Relaxed structures from a DFT study of Nb on Si's site at the Si core of the basal 90° Shockley partial in SiC (P63mc)

They can include metastable forms and reference structures, such as a clean host or a free molecule. Learned potentials proposed many of the starting structures, and made any amorphous part.

The defect in the dipole's cell (C448NbSi447, net moment 1 μB), relaxed in r2SCAN:
896
Lattice="19.5527 -20.1928 -1.5565 17.7566 20.1928 1.5522 0 0 12.3107" pbc="T T T"
C 14.13 -10.435 -0.152
Si 8.973 -2.385 -0.186
C 8.887 -5.503 -0.064
C 17.581 -17.968 -0.014
Si 19.374 -17.349 -0.011
C 19.461 -15.459 -0.014
Si 15.94 -14.8 -0.012
Si 21.249 -14.828 -0.012
C 15.971 -12.907 -0.01
C 21.295 -12.926 -0.014
Si 14.194 -12.292 -0.028
Si 19.525 -12.296 -0.012
Si 24.858 -12.31 -0.02
C 19.552 -10.402 -0.021
C 24.872 -10.399 -0.014
Si 12.395 -9.792 -0.042
Si 17.781 -9.772 -0.02
Si 23.091 -9.756 -0.012
Si 28.436 -9.76 -0.016
C 12.4 -7.913 -0.029
C 17.722 -7.875 -0.011
C 23.079 -7.845 -0.009
C 28.444 -7.831 -0.009
Si 8.878 -7.352 -0.037
Si 14.147 -7.24 -0.038
Si 19.493 -7.24 -0.009
Si 24.86 -7.198 -0.008
Si 30.236 -7.206 -0.017
C 14.119 -5.373 -0.024
C 19.438 -5.348 -0.008
C 24.831 -5.286 -0.003
C 30.261 -5.289 -0.021
Si 10.642 -4.885 -0.021
Si 5.407 -4.812 -0.022
Si 15.874 -4.738 -0.008
Si 21.204 -4.705 -0.009
Si 32.082 -4.69 -0.011
Si 26.62 -4.618 0.031
C 10.652 -3.053 -0.01
C 5.49 -2.926 -0.019
C 15.773 -2.848 0
C 21.087 -2.81 -0.012
C 32.164 -2.785 -0.016
Si 3.79 -2.239 0.01
Si 13.987 -2.248 0.001
Si 19.268 -2.193 -0.007
Si 24.642 -2.116 0.012
Si 30.376 -2.109 -0.028
C 13.784 -0.361 0.026
C 19.056 -0.308 -0.004
C 36.013 -0.306 -0.006
C 26.564 -2.684 0.092
C 4.055 -0.347 0.071
Si 5.932 0.243 0.122
Si 11.99 0.232 0.07
Si 27.168 0.535 0.372
Si 9.404 0.206 1.201
C 8.071 -3.027 1.362
Si 25.077 0.534 1.404
C 8.968 2.097 1.413
C 20.234 -17.984 1.534
C 22.124 -15.469 1.53
C 16.811 -15.436 1.528
Si 23.924 -14.852 1.522
Si 18.599 -14.828 1.528
C 13.326 -12.881 1.528
C 18.655 -12.947 1.529
C 23.96 -12.941 1.522
Si 16.893 -12.325 1.528
Si 22.186 -12.298 1.526
C 17.032 -10.474 1.536
C 11.548 -10.408 1.525
C 22.202 -10.397 1.528
C 27.543 -10.408 1.523
Si 9.767 -9.807 1.523
Nb 15.104 -9.764 1.531
Si 20.422 -9.765 1.53
Si 25.765 -9.754 1.525
C 9.76 -7.942 1.509
C 20.394 -7.863 1.53
C 25.764 -7.832 1.53
C 15.041 -7.72 1.513
Si 11.525 -7.324 1.523
Si 16.832 -7.228 1.52
Si 22.17 -7.226 1.53
Si 27.551 -7.188 1.535
C 6.255 -5.456 1.515
C 11.508 -5.462 1.528
C 16.786 -5.344 1.532
C 22.12 -5.33 1.531
C 27.558 -5.268 1.547
Si 8.028 -4.876 1.456
Si 13.238 -4.776 1.528
Si 18.535 -4.712 1.532
Si 23.893 -4.676 1.534
Si 29.385 -4.656 1.533
C 2.889 -2.872 1.541
C 13.165 -2.887 1.54
C 18.418 -2.822 1.534
C 23.776 -2.781 1.536
C 29.455 -2.76 1.533
Si 6.372 -2.358 1.525
Si 11.394 -2.306 1.525
Si 16.611 -2.21 1.541
Si 21.939 -2.174 1.533
Si 33.118 -2.175 1.527
C 21.692 -0.292 1.53
C 33.362 -0.283 1.501
Si 19.893 0.33 1.54
Si 35.163 0.334 1.524
Si 29.926 0.392 1.524
C 14.382 2.181 1.549
C 19.724 2.222 1.541
Si 5.184 2.796 1.544
Si 10.753 2.759 1.515
Si 16.153 2.824 1.545
Si 21.468 2.866 1.54
Si 31.858 2.891 1.544
C 5.251 4.697 1.535
C 10.689 4.662 1.53
C 16.067 4.714 1.542
C 21.395 4.75 1.545
C 31.92 4.777 1.542
Si 7.059 5.308 1.508
Si 12.47 5.317 1.539
Si 17.838 5.356 1.542
Si 28.425 5.457 1.548
C 7.081 7.23 1.527
C 12.445 7.228 1.54
C 17.797 7.251 1.543
C 23.116 7.282 1.547
C 28.424 7.322 1.542
Si 10.656 7.855 1.537
Si 16.013 7.871 1.543
Si 21.34 7.887 1.544
Si 26.648 7.916 1.547
C 10.66 9.773 1.542
C 16.006 9.765 1.544
C 21.326 9.765 1.542
C 26.638 9.777 1.536
Si 14.23 10.403 1.544
Si 19.556 10.396 1.543
Si 24.862 10.383 1.539
C 14.252 12.309 1.547
C 19.57 12.287 1.544
C 24.862 12.251 1.534
Si 16.04 12.929 1.546
Si 21.345 12.898 1.541
C 16.096 14.823 1.549
C 21.388 14.78 1.542
Si 17.892 15.449 1.549
Si 27.662 -2.094 1.608
C 11.154 -0.417 1.592
C 1.346 -0.319 1.551
C 16.392 -0.326 1.558
Si 3.153 0.301 1.567
Si 14.57 0.289 1.582
C 3.355 2.192 1.551
C 30.083 2.286 1.558
C 24.91 2.386 1.551
Si 26.661 2.99 1.602
C 26.664 4.846 1.573
Si 23.145 5.404 1.551
C 18.005 17.345 1.555
Si 16.257 17.993 1.552
C 28.156 -0.24 1.738
C 6.745 -0.523 1.758
C 8.276 -0.526 2.471
Si 8.807 -2.356 2.905
Si 8.879 -7.34 3.044
C 8.876 -5.479 3.019
Si 10.616 -4.829 3.049
Si 24.683 -2.12 3.044
C 30.82 -0.251 3.015
C 24.409 -0.237 3.001
Si 22.553 0.36 3.049
Si 7.943 2.72 2.971
C 7.956 4.643 3.026
C 17.576 -17.968 3.067
Si 19.37 -17.348 3.072
C 19.459 -15.459 3.072
Si 15.952 -14.789 3.07
Si 21.247 -14.827 3.068
C 15.978 -12.904 3.069
C 21.294 -12.925 3.068
Si 14.194 -12.307 3.092
Si 19.525 -12.296 3.07
Si 24.86 -12.312 3.059
C 19.557 -10.402 3.084
C 24.873 -10.4 3.065
Si 12.407 -9.801 3.087
Si 17.789 -9.77 3.083
Si 23.092 -9.757 3.068
Si 28.435 -9.76 3.065
C 12.409 -7.928 3.061
C 17.719 -7.874 3.063
C 23.079 -7.845 3.069
C 28.443 -7.83 3.074
Si 14.149 -7.248 3.071
Si 19.492 -7.24 3.068
Si 24.861 -7.199 3.069
Si 30.236 -7.206 3.076
C 14.124 -5.376 3.076
C 19.437 -5.349 3.071
C 24.833 -5.289 3.07
C 30.263 -5.289 3.084
Si 5.408 -4.818 3.064
Si 15.874 -4.736 3.071
Si 21.202 -4.707 3.071
Si 32.089 -4.698 3.074
Si 26.623 -4.621 3.076
C 5.495 -2.941 3.072
C 10.574 -2.934 3.055
C 15.77 -2.844 3.077
C 21.081 -2.814 3.071
C 32.183 -2.803 3.079
C 26.572 -2.689 3.079
Si 3.785 -2.249 3.08
Si 13.978 -2.241 3.086
Si 19.265 -2.194 3.075
Si 30.413 -2.113 3.07
C 3.973 -0.351 3.11
C 13.698 -0.36 3.139
C 19.046 -0.311 3.073
C 36.002 -0.304 3.075
Si 5.766 0.24 3.146
Si 0.505 0.318 3.094
Si 17.246 0.315 3.086
Si 32.564 0.358 3.052
C 6.07 2.131 3.067
C 11.662 2.123 3.086
C 17.07 2.207 3.082
C 22.353 2.247 3.081
C 32.711 2.252 3.077
C 27.526 2.376 3.149
Si 2.49 2.828 3.093
Si 13.453 2.785 3.089
Si 18.824 2.845 3.079
Si 24.07 2.929 3.101
Si 34.487 2.867 3.077
Si 29.276 2.997 3.093
C 13.377 4.683 3.08
C 18.74 4.732 3.08
C 24.029 4.801 3.1
C 29.299 4.849 3.083
Si 9.76 5.28 3.065
Si 15.157 5.337 3.082
Si 20.5 5.374 3.082
Si 25.781 5.444 3.107
Si 31.069 5.433 3.082
C 9.76 7.209 3.075
C 15.122 7.24 3.081
C 20.462 7.263 3.082
C 25.768 7.311 3.09
Si 7.981 7.863 3.07
Si 13.334 7.862 3.081
Si 18.682 7.879 3.081
Si 23.992 7.903 3.085
Si 29.309 7.92 3.082
C 13.333 9.768 3.083
C 18.671 9.765 3.081
C 23.979 9.77 3.079
Si 11.554 10.42 3.081
Si 16.898 10.399 3.082
Si 22.208 10.39 3.08
C 11.569 12.344 3.085
C 16.918 12.297 3.084
C 22.214 12.27 3.079
Si 18.698 12.918 3.084
Si 23.987 12.868 3.073
Si 13.367 12.951 3.084
C 18.753 14.807 3.086
C 13.412 14.851 3.085
Si 20.538 15.427 3.084
Si 15.222 15.466 3.087
C 15.329 17.364 3.089
Si 18.912 17.978 3.094
C 14.14 -10.458 3.21
Si 11.82 0.223 3.187
Si 27.875 0.563 3.444
Si 8.338 0.215 4.293
C 8.056 -3.006 4.495
Si 29.97 0.537 4.473
C 8.796 2.083 4.502
C 20.233 -17.983 4.609
C 22.123 -15.467 4.606
C 16.807 -15.439 4.608
Si 23.923 -14.85 4.598
Si 18.586 -14.813 4.608
C 13.312 -12.915 4.626
C 18.626 -12.915 4.607
C 23.96 -12.939 4.599
Si 16.859 -12.281 4.608
Si 22.187 -12.296 4.605
C 11.526 -10.415 4.618
C 16.865 -10.395 4.611
C 22.207 -10.395 4.611
C 27.543 -10.409 4.6
Si 9.758 -9.809 4.604
Si 15.079 -9.772 4.65
Si 20.429 -9.762 4.616
Si 25.765 -9.754 4.604
C 9.759 -7.945 4.585
C 15.057 -7.885 4.601
C 20.397 -7.86 4.608
C 25.763 -7.83 4.608
Si 11.521 -7.32 4.592
Si 16.822 -7.255 4.605
Si 22.173 -7.222 4.608
Si 27.546 -7.178 4.613
C 6.255 -5.462 4.596
C 11.504 -5.455 4.583
C 16.771 -5.369 4.608
C 22.128 -5.324 4.609
C 27.536 -5.244 4.626
Si 8.018 -4.867 4.555
Si 13.241 -4.781 4.61
Si 18.526 -4.724 4.609
Si 23.905 -4.668 4.607
Si 29.34 -4.605 4.609
C 2.891 -2.866 4.621
C 13.177 -2.905 4.616
C 18.411 -2.831 4.612
C 23.81 -2.766 4.599
C 29.338 -2.631 4.605
Si 11.411 -2.358 4.626
Si 6.375 -2.299 4.608
Si 16.611 -2.212 4.617
Si 21.95 -2.172 4.603
Si 33.129 -2.176 4.609
C 1.361 -0.319 4.641
C 16.405 -0.327 4.624
C 21.692 -0.292 4.58
C 33.362 -0.284 4.607
Si 14.595 0.291 4.64
Si 19.891 0.33 4.602
Si 35.16 0.334 4.618
Si 25.118 0.386 4.6
C 3.369 2.187 4.635
C 14.398 2.184 4.623
C 19.719 2.222 4.617
C 24.957 2.284 4.632
C 30.141 2.388 4.622
Si 10.683 2.687 4.598
Si 5.204 2.781 4.628
Si 16.161 2.827 4.621
Si 21.461 2.866 4.617
Si 31.892 2.932 4.618
C 10.656 4.621 4.61
C 5.259 4.686 4.616
C 16.072 4.716 4.619
C 21.392 4.751 4.621
C 26.661 4.832 4.649
C 31.94 4.805 4.621
Si 7.066 5.295 4.588
Si 12.453 5.297 4.616
Si 17.84 5.358 4.62
Si 23.139 5.416 4.627
Si 28.425 5.445 4.632
C 7.084 7.222 4.605
C 12.437 7.217 4.618
C 17.799 7.252 4.62
C 23.112 7.29 4.623
C 28.425 7.314 4.624
Si 10.654 7.856 4.614
Si 16.014 7.871 4.62
Si 21.337 7.89 4.621
Si 26.649 7.913 4.626
C 10.66 9.774 4.619
C 16.007 9.766 4.62
C 21.324 9.767 4.619
C 26.638 9.774 4.616
Si 14.23 10.405 4.621
Si 19.555 10.397 4.62
Si 24.864 10.384 4.616
C 14.251 12.312 4.623
C 19.569 12.286 4.622
C 24.863 12.255 4.611
Si 16.04 12.93 4.623
Si 21.344 12.898 4.619
C 16.095 14.824 4.625
C 21.387 14.778 4.621
Si 17.892 15.45 4.626
C 18.004 17.348 4.632
Si 16.254 17.993 4.63
Si 27.38 -2.065 4.674
C 6.593 -0.402 4.687
Si 3.18 0.296 4.667
Si 26.668 2.971 4.676
C 11.022 -0.53 4.836
C 26.893 -0.234 4.799
C 9.48 -0.552 5.513
Si 8.971 -2.384 5.97
C 17.581 -17.967 6.143
Si 19.372 -17.344 6.147
C 19.458 -15.451 6.146
Si 15.939 -14.798 6.146
Si 21.246 -14.825 6.145
C 15.97 -12.906 6.146
C 21.288 -12.922 6.143
Si 19.516 -12.288 6.145
Si 24.858 -12.31 6.137
C 19.528 -10.396 6.147
C 24.873 -10.398 6.144
Si 12.423 -9.792 6.146
Si 17.749 -9.764 6.148
Si 23.094 -9.756 6.147
Si 28.436 -9.76 6.14
C 12.408 -7.916 6.136
C 17.722 -7.871 6.144
C 23.079 -7.844 6.147
C 28.444 -7.831 6.147
Si 8.877 -7.352 6.12
Si 14.167 -7.276 6.142
Si 19.492 -7.24 6.146
Si 24.861 -7.198 6.148
Si 30.236 -7.205 6.139
C 8.885 -5.503 6.092
C 14.126 -5.399 6.147
C 19.437 -5.349 6.147
C 30.262 -5.289 6.135
Si 10.639 -4.884 6.136
Si 5.407 -4.812 6.133
Si 15.873 -4.745 6.148
Si 21.202 -4.705 6.147
Si 32.082 -4.69 6.144
C 10.65 -3.053 6.146
C 5.49 -2.926 6.136
C 21.086 -2.81 6.144
C 32.164 -2.785 6.139
Si 19.266 -2.196 6.15
Si 30.376 -2.109 6.127
C 24.232 -0.262 6.104
C 30.643 -0.218 6.079
Si 22.489 0.351 6.129
Si 32.498 0.368 6.125
C 11.689 2.124 6.141
Si 7.954 2.724 6.09
C 7.96 4.646 6.126
Si 9.761 5.284 6.144
Si 7.981 7.864 6.147
Si 14.203 -12.279 6.151
C 14.2 -10.404 6.17
C 24.831 -5.286 6.153
Si 26.62 -4.618 6.187
C 15.772 -2.853 6.155
C 26.564 -2.684 6.247
Si 3.789 -2.239 6.165
Si 13.987 -2.247 6.159
Si 24.642 -2.116 6.168
C 13.784 -0.36 6.183
C 4.055 -0.347 6.227
C 19.055 -0.311 6.152
C 36.012 -0.306 6.15
Si 11.99 0.232 6.226
Si 0.501 0.319 6.168
Si 17.241 0.314 6.166
C 6.1 2.14 6.184
C 17.067 2.206 6.162
C 22.344 2.246 6.152
C 32.7 2.253 6.156
C 27.512 2.35 6.228
Si 2.487 2.831 6.168
Si 13.465 2.797 6.153
Si 18.824 2.842 6.159
Si 24.064 2.933 6.155
Si 29.266 2.941 6.176
Si 34.483 2.864 6.159
C 13.382 4.69 6.155
C 18.74 4.73 6.159
C 24.026 4.802 6.159
C 29.288 4.812 6.17
Si 15.16 5.34 6.156
Si 20.5 5.373 6.16
Si 25.78 5.441 6.181
Si 31.059 5.409 6.168
C 9.761 7.212 6.152
C 15.124 7.241 6.158
C 20.461 7.262 6.16
C 25.766 7.308 6.166
Si 13.335 7.861 6.156
Si 18.682 7.879 6.159
Si 23.991 7.903 6.162
Si 29.304 7.914 6.165
C 13.335 9.766 6.158
C 18.67 9.765 6.159
C 23.979 9.769 6.156
Si 11.557 10.415 6.159
Si 16.897 10.399 6.16
Si 22.207 10.39 6.158
C 11.575 12.332 6.163
C 16.917 12.298 6.162
C 22.214 12.269 6.157
Si 13.37 12.948 6.164
Si 18.698 12.918 6.161
Si 23.988 12.866 6.152
C 13.418 14.847 6.167
C 18.753 14.808 6.164
Si 20.538 15.429 6.162
Si 15.225 15.465 6.166
C 15.336 17.363 6.169
Si 18.913 17.978 6.175
Si 5.932 0.243 6.278
Si 27.168 0.534 6.527
Si 9.405 0.206 7.357
C 8.069 -3.027 7.517
Si 8.025 -4.876 7.611
Si 25.077 0.533 7.56
C 8.968 2.097 7.568
C 20.234 -17.982 7.689
C 22.123 -15.467 7.685
C 16.808 -15.434 7.683
Si 23.923 -14.851 7.677
Si 18.586 -14.809 7.683
C 13.321 -12.889 7.685
C 18.625 -12.913 7.683
C 23.958 -12.939 7.677
Si 16.858 -12.281 7.683
Si 22.183 -12.295 7.682
C 11.539 -10.413 7.68
C 16.863 -10.396 7.684
C 22.197 -10.394 7.683
C 27.545 -10.408 7.678
Si 9.763 -9.808 7.677
Si 15.084 -9.774 7.682
Si 20.414 -9.762 7.685
Si 25.767 -9.754 7.681
C 9.76 -7.943 7.665
C 15.062 -7.89 7.677
C 20.394 -7.861 7.685
C 25.765 -7.831 7.685
Si 11.524 -7.323 7.678
Si 16.824 -7.254 7.682
Si 22.17 -7.225 7.685
Si 27.551 -7.187 7.69
C 6.253 -5.456 7.67
C 11.505 -5.461 7.682
C 16.772 -5.368 7.686
C 22.12 -5.33 7.687
C 27.558 -5.268 7.702
Si 13.238 -4.781 7.683
Si 18.526 -4.724 7.687
Si 23.893 -4.676 7.689
Si 29.386 -4.656 7.688
C 2.889 -2.872 7.696
C 13.165 -2.89 7.696
C 18.412 -2.831 7.689
C 23.776 -2.781 7.691
C 29.455 -2.76 7.689
Si 6.371 -2.358 7.681
Si 11.393 -2.307 7.68
Si 16.609 -2.214 7.696
Si 21.938 -2.174 7.688
Si 33.118 -2.175 7.683
C 11.154 -0.417 7.747
C 1.346 -0.319 7.707
C 16.391 -0.328 7.713
C 21.692 -0.292 7.686
C 33.362 -0.283 7.656
Si 3.153 0.301 7.723
Si 14.57 0.29 7.737
Si 19.893 0.329 7.695
Si 35.163 0.334 7.68
Si 29.926 0.392 7.68
C 3.356 2.192 7.707
C 14.382 2.182 7.705
C 19.724 2.221 7.697
C 30.083 2.284 7.714
C 24.909 2.385 7.707
Si 5.184 2.796 7.7
Si 10.753 2.759 7.67
Si 16.154 2.824 7.7
Si 21.468 2.865 7.695
Si 31.859 2.887 7.701
C 5.252 4.697 7.691
C 10.689 4.662 7.686
C 16.068 4.715 7.697
C 21.394 4.75 7.7
C 26.662 4.844 7.729
C 31.923 4.77 7.703
Si 7.059 5.308 7.664
Si 12.47 5.318 7.694
Si 17.838 5.357 7.697
Si 23.145 5.403 7.706
Si 28.422 5.453 7.705
C 7.082 7.23 7.683
C 12.445 7.228 7.696
C 17.797 7.252 7.698
C 23.115 7.282 7.701
C 28.418 7.317 7.7
Si 10.657 7.855 7.693
Si 16.013 7.871 7.698
Si 21.339 7.887 7.699
Si 26.644 7.914 7.704
C 10.66 9.773 7.697
C 16.007 9.765 7.699
C 21.325 9.765 7.696
C 26.631 9.775 7.696
Si 14.23 10.403 7.699
Si 19.555 10.396 7.698
Si 24.858 10.383 7.696
C 14.252 12.309 7.702
C 19.57 12.287 7.699
C 24.86 12.251 7.69
Si 16.04 12.929 7.702
Si 21.344 12.898 7.696
C 16.096 14.823 7.704
C 21.388 14.78 7.697
Si 17.892 15.449 7.704
C 18.005 17.345 7.711
Si 16.257 17.993 7.708
Si 27.662 -2.094 7.763
Si 26.661 2.989 7.758
C 6.744 -0.522 7.913
C 28.156 -0.241 7.893
C 8.276 -0.526 8.626
Si 8.806 -2.356 9.06
Si 7.943 2.72 9.127
C 17.576 -17.966 9.222
Si 19.369 -17.343 9.225
C 19.455 -15.45 9.223
Si 15.95 -14.784 9.223
Si 21.244 -14.824 9.222
C 15.976 -12.897 9.223
C 21.286 -12.921 9.22
Si 14.205 -12.279 9.219
Si 19.514 -12.289 9.223
Si 24.86 -12.312 9.213
C 14.201 -10.405 9.195
C 19.526 -10.396 9.223
C 24.874 -10.399 9.218
Si 12.423 -9.795 9.211
Si 17.747 -9.766 9.222
Si 23.093 -9.756 9.22
Si 28.436 -9.759 9.22
C 12.414 -7.925 9.21
C 17.721 -7.873 9.222
C 23.08 -7.845 9.223
C 28.444 -7.83 9.23
Si 8.875 -7.339 9.197
Si 14.168 -7.277 9.211
Si 19.49 -7.241 9.224
Si 24.861 -7.199 9.224
Si 30.236 -7.206 9.231
C 8.874 -5.478 9.173
C 14.129 -5.4 9.216
C 19.435 -5.351 9.226
C 24.833 -5.289 9.225
C 30.264 -5.289 9.24
Si 5.407 -4.818 9.219
Si 10.612 -4.828 9.201
Si 15.872 -4.743 9.225
Si 21.2 -4.707 9.225
Si 32.089 -4.698 9.23
Si 26.623 -4.621 9.231
C 5.495 -2.94 9.228
C 10.572 -2.933 9.21
C 15.769 -2.849 9.233
C 21.08 -2.815 9.226
C 32.184 -2.803 9.234
C 26.572 -2.689 9.234
Si 3.785 -2.249 9.236
Si 13.978 -2.24 9.238
Si 19.263 -2.198 9.229
Si 24.683 -2.12 9.2
Si 30.414 -2.113 9.226
C 19.045 -0.314 9.227
C 30.821 -0.251 9.17
C 36.002 -0.304 9.231
C 24.409 -0.238 9.156
Si 0.505 0.319 9.249
Si 17.246 0.314 9.24
Si 22.553 0.36 9.204
Si 32.565 0.357 9.208
C 6.07 2.131 9.223
C 11.662 2.123 9.241
C 17.07 2.207 9.237
C 22.353 2.246 9.236
C 32.712 2.249 9.233
Si 2.49 2.829 9.248
Si 13.453 2.785 9.244
Si 18.824 2.845 9.234
Si 34.487 2.868 9.233
Si 29.276 2.995 9.249
C 7.956 4.643 9.181
C 13.377 4.684 9.235
C 18.74 4.732 9.236
C 29.298 4.846 9.238
Si 9.761 5.28 9.22
Si 15.157 5.337 9.237
Si 20.499 5.374 9.237
Si 31.069 5.43 9.238
C 9.761 7.209 9.23
C 15.122 7.24 9.237
C 20.461 7.263 9.237
C 25.763 7.309 9.245
Si 7.982 7.864 9.225
Si 13.334 7.862 9.237
Si 18.682 7.879 9.237
Si 23.989 7.903 9.24
Si 29.305 7.915 9.237
C 13.333 9.768 9.238
C 18.67 9.765 9.237
C 23.973 9.769 9.234
Si 11.555 10.42 9.237
Si 16.898 10.399 9.238
Si 22.205 10.39 9.235
C 11.569 12.344 9.24
C 16.918 12.297 9.239
C 22.212 12.27 9.235
Si 18.698 12.918 9.239
Si 23.985 12.869 9.228
Si 13.367 12.951 9.239
C 18.753 14.807 9.242
C 13.412 14.851 9.241
Si 20.538 15.427 9.239
Si 15.223 15.466 9.243
C 15.329 17.364 9.244
C 3.973 -0.351 9.265
C 13.699 -0.359 9.293
Si 5.766 0.24 9.301
Si 11.82 0.224 9.341
C 27.525 2.374 9.304
Si 24.069 2.929 9.256
C 24.028 4.8 9.256
Si 25.779 5.443 9.262
Si 18.912 17.978 9.25
Si 27.875 0.562 9.599
Si 8.338 0.215 10.448
Si 29.97 0.537 10.628
C 13.313 -12.906 10.749
C 11.519 -10.412 10.738
Si 9.754 -9.808 10.743
Si 15.078 -9.772 10.716
C 9.756 -7.944 10.734
Si 11.518 -7.319 10.736
C 11.502 -5.453 10.732
Si 8.018 -4.867 10.71
Si 13.24 -4.78 10.748
C 8.056 -3.006 10.65
C 21.692 -0.292 10.735
C 8.796 2.083 10.658
Si 7.066 5.295 10.743
C 20.233 -17.983 10.761
C 22.123 -15.467 10.758
C 16.806 -15.437 10.761
Si 23.923 -14.85 10.752
Si 18.586 -14.813 10.763
C 18.626 -12.915 10.763
C 23.959 -12.939 10.752
Si 16.858 -12.28 10.763
Si 22.186 -12.297 10.757
C 16.862 -10.395 10.763
C 22.204 -10.395 10.757
C 27.543 -10.409 10.755
Si 20.426 -9.762 10.755
Si 25.765 -9.754 10.758
C 15.056 -7.884 10.75
C 20.396 -7.86 10.762
C 25.763 -7.83 10.763
Si 16.821 -7.255 10.759
Si 22.173 -7.222 10.762
Si 27.546 -7.178 10.769
C 6.255 -5.462 10.752
C 16.771 -5.369 10.764
C 22.127 -5.325 10.763
C 27.536 -5.244 10.781
Si 18.526 -4.724 10.765
Si 23.905 -4.669 10.762
Si 29.34 -4.605 10.765
C 2.891 -2.867 10.776
C 13.177 -2.904 10.763
C 18.411 -2.831 10.768
C 23.81 -2.766 10.754
C 29.338 -2.631 10.761
Si 11.411 -2.358 10.779
Si 6.375 -2.299 10.763
Si 16.611 -2.212 10.771
Si 21.95 -2.172 10.758
Si 33.129 -2.176 10.765
Si 27.38 -2.065 10.829
C 6.593 -0.403 10.843
C 1.361 -0.319 10.796
C 16.405 -0.327 10.778
C 33.362 -0.285 10.763
Si 3.18 0.296 10.822
Si 14.595 0.291 10.795
Si 19.891 0.33 10.756
Si 35.16 0.335 10.773
Si 25.117 0.386 10.755
C 3.37 2.187 10.79
C 14.398 2.184 10.778
C 19.719 2.222 10.771
C 24.956 2.284 10.788
C 30.141 2.387 10.777
Si 10.684 2.687 10.754
Si 5.204 2.781 10.783
Si 16.161 2.827 10.775
Si 21.461 2.866 10.772
Si 31.893 2.931 10.773
Si 26.667 2.971 10.831
C 10.656 4.621 10.765
C 5.259 4.687 10.771
C 16.072 4.716 10.774
C 21.392 4.751 10.776
C 26.659 4.831 10.804
C 31.942 4.802 10.773
Si 12.453 5.298 10.771
Si 17.84 5.358 10.775
Si 23.138 5.416 10.782
Si 28.422 5.444 10.786
C 7.084 7.222 10.759
C 12.437 7.217 10.773
C 17.799 7.252 10.776
C 23.111 7.29 10.779
C 28.418 7.311 10.776
Si 10.655 7.856 10.77
Si 16.014 7.871 10.775
Si 21.337 7.89 10.777
Si 26.644 7.913 10.78
C 10.66 9.774 10.774
C 16.007 9.766 10.776
C 21.323 9.767 10.775
C 26.628 9.773 10.765
Si 14.23 10.405 10.776
Si 19.554 10.397 10.776
Si 24.858 10.384 10.769
C 14.251 12.312 10.778
C 19.569 12.286 10.777
C 24.861 12.255 10.765
Si 16.04 12.93 10.778
Si 21.343 12.898 10.775
C 16.096 14.824 10.781
C 21.387 14.778 10.776
Si 17.892 15.45 10.781
C 18.004 17.348 10.788
Si 16.254 17.993 10.785
C 11.022 -0.53 10.991
C 26.893 -0.234 10.954
C 9.48 -0.552 11.668
C 30.643 -0.218 12.235
Si 7.954 2.724 12.246
C 24.232 -0.262 12.259
Si 0.501 0.319 12.322
Si 17.241 0.314 12.32
Si 22.488 0.351 12.285
Si 32.498 0.368 12.281
C 6.1 2.14 12.339
C 11.689 2.124 12.297
C 17.067 2.207 12.317
C 22.344 2.246 12.307
C 32.7 2.254 12.311
Si 2.487 2.831 12.322
Si 13.465 2.797 12.308
Si 18.824 2.842 12.314
Si 24.064 2.933 12.31
Si 29.266 2.943 12.331
Si 34.483 2.865 12.314
C 7.96 4.646 12.281
C 13.382 4.69 12.311
C 18.74 4.73 12.314
C 24.026 4.802 12.314
C 29.289 4.814 12.323
Si 9.761 5.284 12.3
Si 15.16 5.34 12.312
Si 20.5 5.373 12.316
Si 25.78 5.441 12.336
Si 31.06 5.414 12.31
C 9.761 7.212 12.307
C 15.124 7.241 12.313
C 20.462 7.262 12.316
C 25.766 7.309 12.322
Si 7.981 7.864 12.302
Si 13.335 7.86 12.311
Si 18.682 7.879 12.315
Si 23.991 7.903 12.318
Si 29.302 7.918 12.309
C 13.335 9.766 12.313
C 18.67 9.765 12.315
C 23.978 9.77 12.312
Si 11.557 10.415 12.314
Si 16.897 10.399 12.316
Si 22.207 10.39 12.313
C 11.575 12.332 12.318
C 16.917 12.298 12.317
C 22.214 12.269 12.312
Si 13.37 12.948 12.319
Si 18.698 12.918 12.317
Si 23.987 12.866 12.307
C 13.418 14.847 12.323
C 18.753 14.808 12.319
Si 20.538 15.429 12.318
Si 15.225 15.465 12.321
C 15.336 17.363 12.325
Si 18.914 17.978 12.33
C 27.513 2.351 12.383
